Relaxed structures from a DFT study of a Ge dangling bond (backed by two Ge and one Si) near the interface of SiO2 on relaxed Si0.25Ge0.75(001)

They can include metastable forms and reference structures, such as a clean host or a free molecule. Learned potentials proposed many of the starting structures, and made any amorphous part.

A reaction's end (Ge70H6NO72Si66, net moment 1 μB), relaxed in r2SCAN:
215
Lattice="11.2212 0 0 0 11.2212 0 0.0683 0.5976 30.4881" pbc="T T T"
O 10.437 5.548 0.036
H 2.943 9.267 0.046
O 11.183 0.303 0.324
O 5.447 9.294 0.446
Ge 6.703 1.183 0.526
O 3.594 11.033 0.472
Ge 1.483 7.203 0.608
Si 4.836 4.829 0.747
Si 6.69 6.375 0.701
Si 1.003 1.476 0.815
Si 10.102 10.388 0.826
Si 9.588 4.449 0.891
Si 5.939 8.352 1.721
Si 2.784 0.376 1.847
Ge 5.688 2.943 1.921
Ge 2.961 5.746 1.918
Ge 8.372 0.185 2.029
Ge 0.071 8.678 1.986
Ge 11.063 3.03 2.089
Ge 8.301 5.739 2.321
Ge 4.201 1.611 3.334
Ge 4.319 7.277 3.275
Ge 7.071 9.819 3.325
Ge 1.59 10.033 3.332
Ge 1.457 4.383 3.355
Ge 9.854 7.259 3.428
Ge 9.723 1.602 3.518
Ge 7 4.199 3.597
Si 2.92 8.625 4.746
Ge 5.605 11.309 4.685
Ge 0.036 0.137 4.75
Si 2.839 2.992 4.765
Ge 0.04 5.784 4.778
Ge 5.56 5.753 4.79
Si 8.48 8.606 4.833
Si 8.443 2.947 4.982
Ge 1.448 1.583 6.141
Ge 1.48 7.226 6.124
Ge 7.064 7.161 6.15
Ge 7.01 1.49 6.189
Si 4.177 4.363 6.174
Si 9.87 4.378 6.203
Si 4.242 9.975 6.153
Si 9.861 9.973 6.171
Ge 2.861 0.149 7.549
Ge 5.597 2.961 7.55
Ge 5.642 8.596 7.538
Ge 0.038 2.982 7.567
Ge 2.825 5.772 7.565
Ge 8.471 5.762 7.578
Ge 0.035 8.592 7.563
Ge 8.471 11.343 7.581
Ge 4.212 1.58 9.01
Ge 9.848 1.575 8.992
Ge 7.058 4.332 8.983
Ge 1.442 4.361 9.006
Ge 4.23 7.198 8.974
Ge 9.837 7.195 9.008
Ge 1.462 9.97 9.001
Ge 7.057 9.953 9
Si 2.85 2.997 10.399
Si 8.475 2.968 10.382
Ge 11.22 5.74 10.407
Ge 5.616 5.753 10.373
Si 2.863 8.584 10.393
Si 8.438 8.588 10.394
Ge 0.031 11.375 10.412
Ge 5.644 11.379 10.405
Si 9.813 9.961 11.74
Ge 1.468 1.611 11.796
Ge 7.089 1.6 11.792
Si 9.823 4.327 11.779
Si 4.218 4.368 11.768
Ge 1.458 7.155 11.76
Ge 7.033 7.181 11.768
Si 4.242 9.963 11.757
Ge 8.425 5.723 13.143
Ge 11.186 8.543 13.089
Ge 11.246 3.008 13.217
Ge 5.662 3.056 13.162
Ge 2.832 5.715 13.206
Ge 5.592 8.572 13.188
Ge 2.91 11.387 13.151
Ge 8.49 11.366 13.185
Ge 1.394 9.959 14.419
Ge 4.342 1.609 14.579
Ge 9.847 1.602 14.637
Ge 9.838 7.086 14.552
Ge 4.144 7.188 14.636
Ge 7.089 9.919 14.578
Ge 1.451 4.341 14.729
Ge 7.001 4.463 14.685
Si 8.51 8.523 15.93
Si 2.668 8.596 15.917
Si 2.887 2.873 16.05
Si 8.432 3.023 15.987
Ge 0.087 11.347 15.957
Ge 5.76 11.367 15.995
Ge 11.246 5.818 16.137
Ge 5.568 5.923 16.146
Ge 3.775 10.37 17.032
Si 2.045 0.859 17.13
Si 10.314 9.504 17.103
Si 7.217 1.551 17.334
Si 0.841 7.835 17.257
Si 4.269 4.301 17.388
Si 7.063 7.389 17.435
Ge 9.907 4.211 17.492
H 10.926 3.168 17.978
O 8.425 0.894 18.272
O 7.741 6.278 18.404
Si 5.558 2.673 18.544
O 3.308 5.084 18.517
O 6.497 8.55 18.471
H 3.978 10.015 18.502
O 9.886 9.92 18.645
O 1.87 0.806 18.793
O 1.035 7.717 18.91
O 4.376 1.618 18.992
Si 8.892 5.51 19.235
Si 9.013 11.076 19.363
Si 2.935 1.594 19.726
O 0.903 5.235 19.678
Si 2.39 4.631 19.775
O 9.953 6.623 19.78
O 2.277 3.048 19.86
O 6.242 3.187 19.923
Si 0.333 6.723 19.979
Si 6.662 9.164 19.963
O 7.713 10.385 20.049
O 9.989 0.609 20.438
O 8.171 4.842 20.537
O 5.219 9.697 20.51
Si 6.721 4.277 20.994
O 5.595 5.439 21.049
O 7.157 8.013 21.015
O 3.19 1.003 21.194
O 2.997 5.119 21.182
O 3.97 7.515 21.278
O 0.669 7.188 21.488
Si 4.234 5.981 21.714
Si 4.425 8.994 21.744
Si 10.562 11.458 21.916
O 10.043 9.948 22.147
O 3.135 9.833 22.214
O 0.948 11.443 22.186
O 6.847 3.511 22.399
Si 2.557 11.345 22.379
Si 6.941 7.991 22.623
O 5.538 8.777 22.933
O 9.894 1.238 22.988
Si 0.518 6.939 23.072
O 6.903 6.476 23.175
O 4.237 5.839 23.328
O 11.044 5.519 23.396
O 8.15 8.678 23.401
Si 9.666 9.163 23.495
O 10.769 8.033 23.741
O 3.088 0.654 23.819
O 1.95 7.035 23.8
Si 6.571 3.056 23.915
O 5.176 2.263 24.066
O 9.773 3.493 24.231
O 7.698 1.975 24.338
Si 9.312 1.97 24.298
Si 3.213 6.316 24.49
Si 10.127 4.996 24.619
Si 7.19 5.927 24.678
O 6.605 4.416 24.819
O 9.67 10.124 24.761
Si 4.071 1.403 24.868
O 8.794 5.882 24.854
O 2.766 5.021 25.332
O 3.934 7.384 25.464
O 9.848 1.285 25.67
O 3.173 2.448 25.702
O 6.53 6.982 25.732
O 4.757 11.603 25.947
O 10.957 5.016 25.998
Si 10.242 10.969 25.969
O 0.639 10.819 26.072
Si 3.191 3.896 26.4
Si 5.197 7.593 26.454
O 5.234 9.167 26.869
O 4.619 4.233 27.068
Si 4.531 10.599 27.208
O 9.611 10.378 27.34
O 2.916 10.41 27.37
Si 1.437 11.038 27.463
O 2.154 3.861 27.614
Si 10.7 5.002 27.583
O 1.361 1.373 27.824
O 4.994 6.739 27.82
O 9.195 5.499 27.924
O 10.934 3.507 28.2
Si 5.207 5.175 28.239
O 0.528 6.065 28.234
O 6.761 4.741 28.335
Si 1.192 2.86 28.412
O 0.672 10.188 28.622
Si 10.306 9.765 28.666
O 5.032 11.161 28.662
O 10.307 8.158 28.774
Si 8.048 5.386 29.06
H 2.562 9.098 29.16
Si 0.075 7.044 29.446
H 7.431 2.287 29.738
O 4.493 4.984 29.675
O 7.561 6.811 29.707
O 9.532 10.385 29.927
O 1.619 2.832 29.96
H 3.801 8.494 30.081
N 2.885 8.94 30.112
O 8.618 4.42 30.253
Si 5.161 11.356 30.304

A reaction's end (Ge70H6NO72Si66, net moment 1 μB), relaxed in r2SCAN:
215
Lattice="11.2212 0 0 0 11.2212 0 0.0683 0.5976 30.4881" pbc="T T T"
O 10.438 5.549 0.038
H 2.948 9.267 0.055
O 11.184 0.301 0.325
O 5.449 9.292 0.445
Ge 6.704 1.183 0.527
O 3.596 11.032 0.475
Ge 1.484 7.203 0.611
Si 4.838 4.829 0.748
Si 6.691 6.374 0.702
Si 1.004 1.475 0.815
Si 10.103 10.387 0.826
Si 9.59 4.449 0.893
Si 5.94 8.351 1.722
Si 2.785 0.376 1.848
Ge 5.688 2.943 1.922
Ge 2.963 5.745 1.919
Ge 8.373 0.184 2.029
Ge 0.071 8.678 1.987
Ge 11.065 3.029 2.09
Ge 8.302 5.738 2.322
Ge 4.201 1.611 3.335
Ge 4.319 7.277 3.275
Ge 7.071 9.819 3.326
Ge 1.59 10.033 3.333
Ge 1.458 4.384 3.356
Ge 9.855 7.259 3.43
Ge 9.723 1.602 3.519
Ge 7 4.199 3.598
Si 2.92 8.624 4.747
Ge 5.606 11.309 4.685
Ge 0.036 0.137 4.752
Si 2.839 2.992 4.766
Ge 0.04 5.784 4.778
Ge 5.56 5.754 4.791
Si 8.48 8.606 4.833
Si 8.443 2.947 4.982
Ge 1.448 1.583 6.142
Ge 1.481 7.226 6.125
Ge 7.011 1.489 6.19
Si 4.177 4.363 6.175
Si 9.87 4.378 6.203
Ge 7.064 7.161 6.151
Si 4.243 9.975 6.154
Si 9.861 9.972 6.172
Ge 5.642 8.596 7.539
Ge 2.861 0.149 7.55
Ge 0.038 2.982 7.568
Ge 5.598 2.961 7.55
Ge 2.825 5.772 7.566
Ge 8.472 5.761 7.579
Ge 0.036 8.592 7.564
Ge 8.472 11.343 7.582
Ge 4.213 1.58 9.011
Ge 9.849 1.575 8.993
Ge 7.059 4.332 8.984
Ge 1.442 4.361 9.007
Ge 4.231 7.198 8.975
Ge 9.837 7.195 9.009
Ge 1.462 9.97 9.002
Ge 7.057 9.953 9.001
Si 2.851 2.996 10.399
Si 8.476 2.968 10.383
Ge 11.22 5.74 10.408
Ge 5.616 5.753 10.374
Si 2.864 8.584 10.393
Si 8.439 8.588 10.395
Ge 0.032 11.374 10.413
Ge 5.644 11.379 10.406
Si 9.813 9.961 11.741
Ge 1.468 1.611 11.797
Ge 7.09 1.6 11.792
Si 9.824 4.327 11.78
Si 4.219 4.368 11.769
Ge 1.459 7.155 11.761
Ge 7.034 7.18 11.769
Si 4.243 9.963 11.757
Ge 8.426 5.722 13.144
Ge 11.187 8.543 13.089
Ge 11.247 3.007 13.218
Ge 5.662 3.055 13.162
Ge 2.833 5.714 13.207
Ge 5.592 8.572 13.188
Ge 2.911 11.387 13.152
Ge 8.491 11.366 13.185
Ge 1.395 9.959 14.42
Ge 4.343 1.609 14.579
Ge 9.848 1.601 14.638
Ge 9.839 7.086 14.552
Ge 4.145 7.188 14.636
Ge 7.09 9.919 14.579
Ge 1.452 4.341 14.73
Ge 7.002 4.463 14.686
Si 8.511 8.523 15.93
Si 2.668 8.596 15.918
Si 8.433 3.023 15.988
Ge 0.088 11.346 15.958
Ge 5.76 11.367 15.996
Si 2.888 2.872 16.051
Ge 11.247 5.818 16.137
Ge 5.569 5.923 16.147
Ge 3.776 10.37 17.033
Si 2.046 0.859 17.131
Si 10.315 9.504 17.104
Si 7.218 1.551 17.335
Si 0.842 7.835 17.258
Si 4.27 4.3 17.389
Si 7.064 7.389 17.435
Ge 9.908 4.21 17.493
H 10.926 3.168 17.98
O 8.427 0.894 18.273
O 7.742 6.278 18.404
Si 5.559 2.672 18.545
O 3.308 5.083 18.518
O 6.498 8.55 18.471
H 3.979 10.014 18.503
O 9.887 9.919 18.646
O 1.87 0.806 18.794
O 1.036 7.716 18.91
O 4.376 1.617 18.993
Si 8.893 5.51 19.236
Si 9.014 11.075 19.364
Si 2.936 1.593 19.727
O 0.904 5.235 19.68
Si 2.391 4.63 19.776
O 9.954 6.623 19.781
O 2.278 3.047 19.863
O 6.242 3.185 19.924
Si 0.334 6.723 19.98
Si 6.663 9.164 19.963
O 7.714 10.385 20.05
O 9.99 0.609 20.439
O 8.171 4.841 20.537
O 5.22 9.697 20.51
Si 6.723 4.276 20.994
O 5.596 5.437 21.05
O 7.157 8.012 21.015
O 3.191 1.002 21.195
O 2.998 5.119 21.183
O 3.972 7.514 21.278
O 0.67 7.189 21.488
Si 4.235 5.981 21.715
Si 4.426 8.993 21.745
Si 10.563 11.458 21.916
O 10.045 9.947 22.148
O 3.135 9.832 22.215
O 0.949 11.444 22.187
O 6.85 3.51 22.4
Si 2.558 11.345 22.38
Si 6.942 7.99 22.623
O 5.54 8.778 22.934
O 9.895 1.237 22.989
Si 0.52 6.94 23.073
O 6.903 6.476 23.175
O 4.238 5.839 23.329
O 11.046 5.519 23.396
O 8.151 8.677 23.4
Si 9.667 9.162 23.495
O 10.77 8.033 23.742
O 3.089 0.653 23.819
O 1.952 7.036 23.801
Si 6.573 3.056 23.916
O 5.179 2.261 24.066
O 9.78 3.492 24.233
O 7.701 1.978 24.341
Si 9.314 1.97 24.3
Si 3.215 6.318 24.491
Si 10.13 4.996 24.619
Si 7.191 5.927 24.677
O 6.605 4.416 24.819
O 9.669 10.124 24.761
Si 4.072 1.403 24.868
O 8.795 5.88 24.852
O 2.768 5.024 25.335
O 3.936 7.386 25.464
O 9.85 1.284 25.671
O 3.175 2.45 25.7
O 6.532 6.982 25.733
O 4.758 11.604 25.949
O 10.959 5.021 25.998
Si 10.243 10.968 25.969
O 0.639 10.818 26.071
Si 3.193 3.896 26.401
Si 5.199 7.593 26.454
O 5.236 9.168 26.87
O 4.621 4.232 27.068
Si 4.532 10.598 27.208
O 9.612 10.376 27.34
O 2.917 10.409 27.368
Si 1.438 11.037 27.462
O 2.156 3.86 27.614
Si 10.702 5.002 27.584
O 1.363 1.372 27.822
O 4.997 6.739 27.819
O 9.197 5.5 27.925
O 10.936 3.506 28.197
Si 5.209 5.175 28.239
O 0.53 6.063 28.237
O 6.763 4.74 28.335
Si 1.193 2.859 28.411
O 0.673 10.188 28.622
Si 10.308 9.764 28.666
O 5.032 11.16 28.663
O 10.31 8.158 28.774
Si 8.05 5.386 29.06
H 2.549 9.111 29.168
Si 0.077 7.043 29.447
H 7.43 2.288 29.739
O 4.495 4.985 29.675
O 7.563 6.81 29.708
O 9.533 10.384 29.928
O 1.619 2.83 29.959
H 3.796 8.496 30.069
N 2.882 8.944 30.115
O 8.62 4.42 30.253
Si 5.163 11.355 30.305

A reaction's end (Ge70H6NO72Si66, net moment 1 μB), relaxed in r2SCAN:
215
Lattice="11.2212 0 0 0 11.2212 0 0.0683 0.5976 30.4881" pbc="T T T"
O 3.883 0.418 0.05
O 10.577 5.555 0.136
O 11.186 0.27 0.364
Ge 6.905 1.228 0.458
Ge 1.698 7.352 0.477
O 5.437 9.51 0.5
Si 4.828 4.825 0.723
Si 6.689 6.435 0.72
Si 1.039 1.417 0.805
Si 9.65 4.471 0.914
Si 10.132 10.333 0.851
Si 3.04 0.372 1.488
Si 5.91 8.477 1.702
H 3.032 10.142 1.829
Ge 5.74 2.923 1.896
Ge 2.933 5.79 1.899
Ge 0.135 8.613 1.981
Ge 8.417 0.175 2.067
Ge 11.105 2.985 2.116
Ge 8.312 5.757 2.329
Ge 4.188 1.565 3.252
Ge 4.287 7.329 3.262
Ge 1.463 4.398 3.351
Ge 9.862 7.268 3.434
Ge 7.072 9.845 3.35
Ge 9.714 1.62 3.554
Ge 6.99 4.219 3.588
Ge 1.363 9.978 3.567
Ge 5.579 0.095 4.684
Si 2.845 2.967 4.717
Ge 0.025 5.777 4.789
Ge 5.538 5.775 4.779
Si 2.892 8.624 4.794
Si 8.474 8.604 4.845
Ge 11.141 0.17 4.9
Si 8.41 2.966 4.993
Ge 6.98 1.494 6.195
Ge 1.45 1.601 6.155
Si 4.16 4.352 6.154
Si 9.851 4.38 6.216
Ge 1.457 7.205 6.156
Ge 7.047 7.163 6.152
Si 4.229 9.982 6.17
Si 9.781 9.963 6.263
Ge 2.843 0.155 7.565
Ge 0.027 2.986 7.581
Ge 5.575 2.966 7.553
Ge 2.807 5.743 7.576
Ge 8.448 5.764 7.588
Ge 5.623 8.592 7.552
Ge 11.235 8.586 7.59
Ge 8.402 11.349 7.633
Ge 4.193 1.586 9.023
Ge 9.83 1.574 9.001
Ge 7.037 4.331 8.991
Ge 1.419 4.356 9.03
Ge 4.208 7.185 8.976
Ge 9.812 7.191 9.026
Ge 7.009 9.949 9.041
Ge 1.444 9.971 9.014
Si 2.829 2.991 10.415
Si 8.458 2.968 10.389
Ge 5.597 5.749 10.382
Ge 11.196 5.737 10.423
Si 2.844 8.576 10.397
Si 8.415 8.587 10.41
Ge 5.605 11.38 10.432
Ge 11.231 11.372 10.423
Ge 1.448 1.605 11.808
Ge 7.071 1.598 11.797
Si 9.803 4.323 11.791
Si 4.2 4.365 11.775
Ge 1.436 7.154 11.767
Ge 7.013 7.175 11.778
Si 4.213 9.955 11.773
Si 9.793 9.959 11.75
Ge 11.166 8.541 13.095
Ge 11.228 3.002 13.225
Ge 5.644 3.052 13.167
Ge 2.813 5.713 13.209
Ge 8.406 5.719 13.152
Ge 5.572 8.568 13.196
Ge 2.884 11.379 13.165
Ge 8.47 11.364 13.191
Ge 1.37 9.954 14.429
Ge 4.327 1.601 14.581
Ge 9.828 1.596 14.641
Ge 9.819 7.084 14.557
Ge 4.126 7.182 14.64
Ge 7.072 9.916 14.582
Ge 1.437 4.338 14.73
Ge 6.983 4.459 14.689
Si 8.495 8.525 15.933
Si 2.652 8.592 15.919
Si 2.873 2.868 16.048
Si 8.416 3.018 15.986
Ge 0.065 11.343 15.963
Ge 5.745 11.362 16
Ge 11.231 5.814 16.134
Ge 5.552 5.919 16.147
Ge 3.758 10.365 17.033
Si 2.028 0.855 17.123
Si 10.298 9.503 17.115
Si 7.21 1.545 17.336
Si 0.827 7.83 17.255
Si 4.261 4.292 17.385
Si 7.047 7.39 17.431
Ge 9.895 4.203 17.483
H 10.914 3.156 17.961
O 8.423 0.895 18.272
O 7.732 6.276 18.389
Si 5.548 2.661 18.542
O 3.296 5.075 18.506
O 6.478 8.548 18.467
H 3.957 10.011 18.503
O 9.875 9.921 18.657
O 1.85 0.802 18.784
O 1.031 7.702 18.903
O 4.361 1.603 18.972
Si 8.883 5.505 19.219
Si 8.999 11.078 19.373
Si 2.924 1.58 19.715
O 0.888 5.214 19.652
Si 2.379 4.619 19.764
O 9.946 6.616 19.762
O 2.276 3.037 19.857
O 6.232 3.16 19.925
Si 0.326 6.702 19.965
Si 6.645 9.164 19.959
O 7.689 10.391 20.04
O 9.962 0.61 20.459
O 8.162 4.831 20.512
O 5.201 9.69 20.507
Si 6.719 4.262 20.982
O 5.584 5.416 21.027
O 7.154 8.017 21.006
O 3.186 0.974 21.173
O 2.981 5.119 21.166
O 3.971 7.502 21.278
O 0.672 7.152 21.471
Si 4.229 5.965 21.702
Si 4.416 8.983 21.747
Si 10.549 11.453 21.932
O 3.123 9.818 22.218
O 10.041 9.938 22.155
O 0.939 11.439 22.172
O 6.879 3.506 22.386
Si 2.546 11.334 22.368
Si 6.94 7.988 22.615
O 5.537 8.772 22.929
O 9.896 1.229 23.018
O 6.902 6.464 23.141
Si 0.509 6.883 23.052
O 4.238 5.802 23.311
O 11.022 5.465 23.36
O 8.147 8.671 23.4
Si 9.673 9.131 23.494
O 10.757 7.978 23.709
O 3.073 0.666 23.795
O 1.937 6.961 23.788
Si 6.574 3.049 23.898
O 5.172 2.263 24.009
Si 9.32 1.943 24.346
O 7.706 1.988 24.349
O 9.837 3.451 24.352
Si 3.209 6.26 24.477
Si 10.137 4.989 24.628
Si 7.181 5.911 24.644
Si 4.091 1.386 24.83
O 6.579 4.41 24.797
O 8.781 5.845 24.82
O 9.72 10.066 24.775
O 2.793 4.957 25.321
O 3.919 7.339 25.441
O 9.824 1.215 25.703
O 3.221 2.399 25.733
O 6.527 6.973 25.689
O 4.827 11.562 25.84
O 10.977 5.152 25.993
Si 10.271 10.912 25.993
O 0.67 10.803 26.099
Si 3.222 3.855 26.413
Si 5.191 7.573 26.412
O 5.225 9.145 26.793
O 4.653 4.207 27.074
Si 4.599 10.605 27.137
O 9.632 10.3 27.35
O 2.986 10.531 27.374
Si 1.469 11.05 27.495
O 2.179 3.841 27.621
Si 10.72 5.083 27.579
O 1.298 1.384 27.843
O 5.017 6.73 27.784
O 9.22 5.603 27.931
O 10.922 3.561 28.136
Si 5.235 5.179 28.221
O 0.573 6.083 28.278
Si 1.159 2.882 28.4
O 6.797 4.776 28.354
O 5.285 11.155 28.511
O 0.696 10.182 28.632
Si 10.343 9.745 28.692
O 10.347 8.146 28.876
Si 8.073 5.463 29.062
H 2.829 9.046 29.129
Si 0.169 7.059 29.512
O 4.508 5.001 29.654
O 7.544 6.869 29.726
H 7.789 2.401 29.802
O 9.547 10.385 29.939
O 1.52 2.878 29.965
N 2.967 9.073 30.13
Si 5.339 11.492 30.12
O 8.678 4.513 30.246
H 3.932 8.845 30.324

A reaction's end (Ge70H6NO72Si66, net moment 1 μB), relaxed in r2SCAN:
215
Lattice="11.2212 0 0 0 11.2212 0 0.0683 0.5976 30.4881" pbc="T T T"
O 10.416 5.561 0.039
H 3.645 8.581 0.067
O 11.17 0.318 0.32
O 3.573 11.099 0.431
Ge 6.707 1.168 0.529
O 5.349 9.299 0.497
Ge 1.504 7.179 0.614
Si 6.688 6.386 0.708
Si 0.99 1.489 0.811
Si 4.845 4.826 0.757
Si 10.108 10.39 0.831
Si 9.573 4.457 0.894
Si 5.927 8.354 1.744
Si 2.779 0.387 1.825
Ge 5.699 2.938 1.921
Ge 2.968 5.724 1.935
Ge 8.375 0.179 2.035
Ge 0.099 8.687 1.976
Ge 11.053 3.039 2.09
Ge 8.297 5.75 2.329
Ge 4.199 1.611 3.325
Ge 4.317 7.267 3.29
Ge 7.072 9.821 3.333
Ge 1.604 10.041 3.328
Ge 1.453 4.375 3.366
Ge 9.87 7.265 3.419
Ge 9.724 1.603 3.521
Ge 7.003 4.2 3.6
Ge 0.042 0.138 4.747
Ge 5.603 0.091 4.684
Si 2.922 8.628 4.75
Si 2.841 2.987 4.768
Ge 5.563 5.747 4.798
Ge 0.043 5.787 4.781
Si 8.49 8.605 4.829
Si 8.446 2.948 4.984
Ge 1.45 1.58 6.144
Ge 1.483 7.229 6.127
Ge 7.071 7.16 6.15
Ge 7.011 1.491 6.189
Si 4.177 4.36 6.178
Si 9.873 4.38 6.205
Si 4.246 9.976 6.156
Si 9.866 9.975 6.17
Ge 5.648 8.597 7.538
Ge 2.863 0.147 7.553
Ge 0.042 2.983 7.568
Ge 5.599 2.961 7.553
Ge 2.827 5.773 7.567
Ge 8.474 5.761 7.581
Ge 0.037 8.594 7.564
Ge 8.474 11.344 7.58
Ge 4.214 1.58 9.013
Ge 9.851 1.576 8.992
Ge 7.06 4.333 8.986
Ge 1.444 4.362 9.008
Ge 4.235 7.199 8.974
Ge 9.839 7.196 9.01
Ge 1.464 9.97 9.004
Ge 7.061 9.955 9.001
Si 2.853 2.998 10.4
Si 8.478 2.969 10.383
Ge 11.222 5.741 10.409
Ge 5.619 5.754 10.375
Si 2.867 8.584 10.394
Si 8.441 8.589 10.396
Ge 0.033 11.376 10.414
Ge 5.647 11.38 10.407
Si 9.815 9.962 11.742
Ge 1.47 1.613 11.798
Ge 7.092 1.601 11.794
Si 9.825 4.328 11.781
Si 4.221 4.369 11.769
Ge 1.461 7.155 11.761
Ge 7.035 7.182 11.77
Si 4.245 9.964 11.758
Ge 8.427 5.724 13.145
Ge 11.189 8.544 13.09
Ge 11.248 3.009 13.219
Ge 5.664 3.057 13.163
Ge 2.834 5.715 13.208
Ge 5.594 8.573 13.189
Ge 2.912 11.388 13.152
Ge 8.493 11.367 13.187
Ge 1.396 9.961 14.421
Ge 4.344 1.61 14.58
Ge 9.848 1.603 14.639
Ge 9.84 7.088 14.554
Ge 4.146 7.189 14.636
Ge 7.091 9.921 14.58
Ge 1.454 4.342 14.731
Ge 7.003 4.464 14.687
Si 8.512 8.524 15.932
Si 2.669 8.598 15.918
Si 8.433 3.024 15.989
Ge 0.089 11.348 15.959
Ge 5.761 11.368 15.998
Si 2.889 2.873 16.052
Ge 11.248 5.819 16.138
Ge 5.569 5.925 16.147
Ge 3.776 10.371 17.035
Si 2.047 0.86 17.134
Si 10.316 9.507 17.105
Si 7.218 1.553 17.337
Si 0.843 7.837 17.258
Si 4.27 4.302 17.389
Si 7.064 7.39 17.436
Ge 9.908 4.212 17.493
H 10.926 3.17 17.982
O 8.425 0.897 18.277
O 7.738 6.276 18.404
Si 5.557 2.675 18.547
O 3.304 5.086 18.514
O 6.498 8.551 18.474
H 3.979 10.014 18.504
O 9.889 9.924 18.648
O 1.871 0.807 18.797
O 1.037 7.719 18.911
O 4.376 1.619 18.999
Si 8.892 5.511 19.235
Si 9.015 11.078 19.367
Si 2.934 1.597 19.73
O 0.9 5.238 19.68
Si 2.388 4.635 19.773
O 9.951 6.628 19.775
O 2.276 3.052 19.861
O 6.244 3.188 19.925
Si 0.331 6.727 19.978
Si 6.663 9.165 19.966
O 7.716 10.384 20.052
O 9.989 0.612 20.444
O 8.173 4.845 20.539
O 5.221 9.701 20.511
Si 6.724 4.28 20.994
O 5.596 5.441 21.049
O 7.154 8.014 21.02
O 3.187 1.01 21.201
O 2.997 5.125 21.178
O 3.973 7.519 21.279
O 0.661 7.195 21.487
Si 4.235 5.985 21.712
Si 4.425 8.999 21.745
Si 10.561 11.464 21.922
O 3.133 9.836 22.214
O 10.038 9.956 22.157
O 0.947 11.446 22.194
O 6.852 3.516 22.401
Si 2.557 11.349 22.384
Si 6.937 7.994 22.628
O 5.537 8.786 22.937
O 9.897 1.247 22.993
Si 0.51 6.944 23.071
O 6.89 6.481 23.183
O 4.234 5.839 23.326
O 11.03 5.526 23.393
O 8.148 8.675 23.406
Si 9.662 9.167 23.502
O 10.769 8.04 23.746
O 3.09 0.652 23.825
O 1.945 7.031 23.795
Si 6.571 3.058 23.915
O 5.175 2.266 24.06
O 9.771 3.499 24.246
O 7.698 1.979 24.341
Si 9.312 1.975 24.305
Si 3.207 6.315 24.485
Si 10.12 5.006 24.622
Si 7.18 5.929 24.683
O 6.598 4.416 24.822
O 9.658 10.125 24.771
Si 4.077 1.405 24.87
O 8.784 5.888 24.856
O 2.763 5.019 25.327
O 3.924 7.386 25.459
O 9.848 1.287 25.675
O 3.18 2.448 25.708
O 6.517 6.975 25.745
O 4.776 11.612 25.948
O 10.952 5.043 25.999
Si 10.24 10.971 25.974
O 0.637 10.816 26.069
Si 3.186 3.898 26.401
Si 5.183 7.597 26.451
O 5.223 9.171 26.863
O 4.61 4.245 27.073
Si 4.536 10.608 27.208
O 9.62 10.384 27.35
O 2.921 10.445 27.363
Si 1.436 11.052 27.456
O 2.143 3.868 27.609
Si 10.691 5.016 27.583
O 1.339 1.387 27.811
O 4.96 6.755 27.826
O 9.188 5.519 27.925
O 10.918 3.517 28.19
Si 5.194 5.189 28.244
O 0.527 6.064 28.245
O 6.751 4.769 28.332
Si 1.176 2.871 28.406
O 0.684 10.206 28.63
Si 10.319 9.773 28.674
O 5.046 11.148 28.667
O 10.327 8.167 28.777
Si 8.04 5.406 29.061
H 3.357 8.121 29.352
Si 0.077 7.044 29.458
H 2.476 9.511 29.491
H 7.435 2.274 29.741
O 4.484 5 29.682
O 7.556 6.83 29.711
O 9.537 10.384 29.935
O 1.601 2.845 29.953
N 2.942 8.774 30.018
O 8.602 4.432 30.251
Si 5.135 11.366 30.309
